First-principles data

Compound & Symmetry & Method & Remark & Electron effective mass [m_e] \\
\hline
Mg2Cd3SSe4 & R3m & vdW-DF2 & - & 0.09 \\
Cd2SnGeBr8 & P-1 & vdW-DF2 & - & 0.52 \\
Cd2HgZnS4 & P3m1 & BLYP & - & 0.08 \\
CdZn2S2Te & P3m1 & GGA-PBEsol & doubtful: the gap is so narrow that the bands may be inverted & 0.09 \\
CsRbSn2O3 & R-3m & r2SCAN+rVV10 & - & 0.30 \\
BiNbO4 & P2/c & TASK & - & 1.34 \\
BaHfS3 & C2/m & rev-vdW-DF2 & - & 0.20 \\
Ge2As2S2Te3 & R3m & rVV10 & doubtful & 0.19 \\
KGeAs & P3m1 & SCAN+rVV10 & - & 0.10 \\
RbCs2TeF & P4/mmm & r²SCAN & - & 0.33 \\
Ga3Al2P3As2 & Imm2 & N12 & - & 0.28 \\
B3As2N & Cmc21 & GGA-PBEsol & - & 0.36 \\